DFT results

compound & space group & case & theory & remark & largest local magnetic moment (spin contribution) [Bohr magnetons] \\
\hline
NaCuFeTeSe & P3m1 & - & HSE06 hybrid DFT & - & 3.373 \\
SnZrMo$_2$S$_8$ & Amm2 & - & HSE06+D3(BJ) & - & 1.123 \\
NiBiF5 & C2/c & spins parallel & r2SCAN meta-GGA & - & 1.767 \\
Gd$_3$SbO$_3$ & C2/m & pressurized to 20 GPa & HSE06 hybrid DFT & not the ground state & 6.894 \\